harmonic transition-state theory on optB88-vdW//rev-vdW-DF2 run on SiH2F* → SiHF* + H* on the Mo/Si-terminated (110) surface of tetragonal MoSi2 (remark: the same calculation in rev-vdW-DF2 missed its lab check on barriers) finished: log10 of the forward rate constant in s⁻¹ (200 °C) = 9.7, log10 of the forward rate constant in s⁻¹ (300 °C) = 10.3, log10 of the forward rate constant in s⁻¹ (400 °C) = 10.7, log10 of the backward rate constant in s⁻¹ (300 °C, per site at unit coverages) = 9.2
harmonic transition-state theory on RPBE//rev-vdW-DF2 run on the reaction CH2* → CH* + H* on Pt(111) finished: log10 of the forward rate constant in s⁻¹ (200 °C) = 11.2, log10 of the forward rate constant in s⁻¹ (300 °C) = 11.5, log10 of the forward rate constant in s⁻¹ (400 °C) = 11.7, log10 of the backward rate constant in s⁻¹ (300 °C, per site at unit coverages) = 5.8
harmonic transition-state theory on r2SCAN+rVV10//rev-vdW-DF2 run on the reaction IrH(PF3)3* → Ir(PF3)3* + H* on Ir(111) (remark: the same calculation in rev-vdW-DF2 missed its lab check on barriers) finished: log10 of the forward rate constant in s⁻¹ (200 °C) = 12.6, log10 of the forward rate constant in s⁻¹ (300 °C) = 12.7, log10 of the forward rate constant in s⁻¹ (400 °C) = 12.8, log10 of the backward rate constant in s⁻¹ (300 °C, per site at unit coverages) = 10.2
harmonic transition-state theory on optB88-vdW//rev-vdW-DF2 run on reaction MoH2(Cp)* → MoH2* + (Cp)* on Si-terminated Mo3Si(110) (remark: the same calculation in rev-vdW-DF2 missed its lab check on barriers) finished: log10 of the forward rate constant in s⁻¹ (200 °C) = -10.5, log10 of the forward rate constant in s⁻¹ (300 °C) = -6.4, log10 of the forward rate constant in s⁻¹ (400 °C) = -3.5, log10 of the backward rate constant in s⁻¹ (300 °C, per site at unit coverages) = 7.5